Relaxed structures from a DFT study of the aqueous cleavage of the Ge-O bond of Ge(GeH3)(OH)2-OGeH3 (a cluster model of germanium's native oxide) by water; 3 further explicit waters

They can include metastable forms and fragments. Learned potentials proposed many of the starting structures.

The reactants' complex (3 Ge, 16 H and 7 O atoms, singlet), relaxed in B3LYP-D4 in a continuum of water:
26
pbc="F F F"
O -1.054 2.108 -0.446
Ge -0.052 0.915 -1.315
O 1.588 1.094 -0.536
Ge -0.072 1.23 -3.729
O -0.658 -0.696 -0.78
Ge 0.034 -2.342 -1.163
O -1.866 -0.781 1.684
O 1.601 0.636 2.198
O 0.478 -1.88 2.65
O -0.854 1.774 2.279
H -1 2.025 0.539
H 2.283 0.626 -1.026
H -1.497 0.951 -4.228
H 0.349 2.674 -4.031
H 0.926 0.228 -4.327
H 1.49 -2.364 -0.67
H -0.867 -3.304 -0.38
H -0.062 -2.537 -2.684
H -1.699 0.123 2.025
H -1.515 -0.739 0.762
H 1.305 -0.293 2.338
H 1.667 0.74 1.221
H 0.762 -2.556 2.015
H -0.409 -1.583 2.327
H 0.081 1.447 2.371
H -0.957 2.505 2.906

The products' complex (3 Ge, 16 H and 7 O atoms, singlet), relaxed in B3LYP-D4 in a continuum of water:
26
pbc="F F F"
O 1.08 0.52 2.817
Ge 0.475 -0.242 1.297
O 1.902 0.141 0.262
Ge -0.183 -2.589 1.37
O -1.339 -0.076 -1.872
Ge -2.533 -1.453 -1.975
O -0.261 3.394 0.58
O 1.268 -0.733 -2.239
O -0.915 0.75 0.703
O 2.356 2.823 0.041
H 0.483 0.364 3.565
H 1.756 -0.198 -0.662
H -1.716 -2.654 1.363
H 0.39 -3.202 2.657
H 0.405 -3.272 0.128
H -3.095 -1.368 -3.401
H -3.606 -1.221 -0.9
H -1.764 -2.763 -1.743
H 0.713 3.291 0.43
H -0.341 3.823 1.445
H 1.325 -1.699 -2.292
H 0.296 -0.536 -2.171
H -0.705 1.723 0.684
H -1.248 0.256 -0.943
H 2.262 1.841 0.133
H 2.994 3.081 0.723

An intermediate (3 Ge, 16 H and 7 O atoms, singlet), relaxed in B3LYP-D4 in a continuum of water:
26
pbc="F F F"
O -1.439 -1.887 0.169
Ge 0.169 -1.007 -0.383
O -0.77 -0.299 -1.81
Ge 1.438 -3.095 -0.306
O 0.149 0.115 1.099
Ge -0.496 -0.414 2.725
O -2.45 1.672 -1.054
O 1.693 0.025 -1.109
O 1.366 2.603 -1.375
O -0.455 2.45 0.396
H -2.206 -1.295 0.12
H -0.162 0.199 -2.379
H 0.803 -4.115 0.659
H 1.487 -3.717 -1.717
H 2.885 -2.81 0.145
H -0.017 -1.849 2.978
H 0.146 0.589 3.699
H -2.028 -0.29 2.727
H -1.942 0.872 -1.364
H -3.196 1.326 -0.54
H 1.573 1.612 -1.299
H 2.494 -0.153 -0.594
H 2.173 3.067 -1.106
H 0.275 2.645 -0.308
H -1.305 2.255 -0.135
H -0.184 1.503 0.76

An intermediate (3 Ge, 16 H and 7 O atoms, singlet), relaxed in B3LYP-D4 in a continuum of water:
26
pbc="F F F"
O -1.297 1.032 -1.876
Ge -0.227 -0.206 -1.097
O 0.72 -0.652 -2.654
Ge -1.124 -2.31 -0.266
O -1.432 0.645 0.749
Ge -1.939 2.402 0.867
O -0.533 -0.27 3.149
O 1.15 0.633 -0.253
O 1.975 -0.402 2.112
O 3.199 0.332 -2.217
H -1.087 1.076 -2.823
H 0.649 -1.596 -2.864
H -2.657 -2.23 -0.316
H -0.638 -2.524 1.174
H -0.616 -3.441 -1.178
H -0.798 3.264 0.311
H -2.178 2.663 2.364
H -3.224 2.525 0.042
H -1.119 0.301 1.628
H -0.881 -1.164 3.287
H 1.701 -0.053 1.224
H 1.944 0.642 -0.833
H 2.283 -1.305 1.944
H 0.408 -0.402 2.866
H 2.373 -0.078 -2.577
H 3.349 1.119 -2.762
